First-principles data

crystal & space group & method & result \\
\hline
monoclinic CdHgTe2 & Cm, #8 & r2SCAN+rVV10 & mean electron effective mass 0.04 electron masses \\
monoclinic Mg3SeS2 & Cc, #9 & r2SCAN shifted to the HSE06 gap & onset of direct absorption at 1 per μm 4.15 eV; calculated onset above band gap 0.07 eV; onset of direct absorption at 10 per μm 5.07 eV; direct absorption at 589 nm 0.00 per μm; efficiency of an ideal solar cell 0.5 μm thick by direct absorption 0.0 % \\
triclinic Sr2B5O9(OH)·H2O & P1, #1 & r2SCAN shifted to the HSE06 gap & refractive index at long wavelengths 1.60; electronic permittivity 2.57; refractive index at 589 nm 1.61; birefringence at long wavelengths 0.033; birefringence at 589 nm 0.034; Abbe number 85 \\
rock-salt GeSe & Fm-3m, #225 & HSE06 + SOC & electron density of states mass 0.27 m_e; effective density of conduction states at 300 K 3.5e+18 per cm³; hole mass 0.046 m_e; hole density of states mass 0.10 m_e; effective density of valence states at 300 K 8.5e+17 per cm³ \\
orthorhombic CrPdO4 & Cmcm, #63 & r²SCAN & energy above hull 22 meV/atom; cohesive energy 4.47 eV/atom; density 4.76 g/cm³ \\
SrZn3Sn2 & C2/m & r²SCAN & plasma frequency 2.66 eV; rms Fermi velocity 4.87 ×10⁵ m/s; resistivity times mean free path 37.6 ×10⁻¹⁶ Ω m²; lowest plasma frequency 1.92 eV; highest plasma frequency 3.47 eV; resistivity times mean free path along best axis 24.3 ×10⁻¹⁶ Ω m² \\
rhombohedral V2GeC & R3m, #160 & r²SCAN & formation energy -0.50 eV per atom \\
monoclinic Rh2Sr2Si & C2/c, #15 & r²SCAN & unscreened plasma energy of free electrons 2.67 eV; least unscreened plasma energy over polarisations 1.60 eV; lowest plasmon 10.87 eV; sunlight absorbed by an opaque piece 48 %; daylight through a 10 nm film 31 %; width of hyperbolic range 0.00 eV \\
monoclinic SnCs2Se2S & C2/m, #12 & r2SCAN+rVV10 & formation energy -1.13 eV per atom \\
orthorhombic PtRu5Sc6 & Immm, #71 & r²SCAN & resistivity times mean free path along worst axis 10.5 ×10⁻¹⁶ Ω m² \\
C10H8Cl2Fe & C2/c & r2SCAN+rVV10 & electrons per atom (filled shells, Fe 3d) 6.7; band centre from the valence band top (filled shells, Fe 3d) -0.60 eV; electrons per atom (filled shells, C 2p) 3.0; electrons per atom (filled shells, H 1s) 0.7; band centre from the valence band top (filled shells, H 1s) -7.04 eV; electrons per atom (filled shells, Cl 3p) 5.1 \\
tetragonal Ru5MoY2B2 & P4/mbm, #127 & r²SCAN & nearest neighbours (Ru–B) 2.24 Å; nearest neighbours (Mo–Ru) 2.66 Å; nearest neighbours (Y–B) 2.78 Å \\
trigonal Cu8Mg3Sc & P3m1, #156 & r²SCAN & interband ε2 (3 eV) 7.7; interband ε2 (5 eV) 5.0 \\
tetragonal RuV2B2 & P4/mbm, #127 & r²SCAN & net magnetic moment 0.14 μB per atom \\
triclinic V2IBr5 & P1, #1 & HSE & calculated least direct gap 2.28 eV; calculated band gap with spin-orbit coupling 2.16 eV \\
orthorhombic Na2Ca2C3O9 & Amm2, #38 & r²SCAN & distance to the next valence band 0.19 eV \\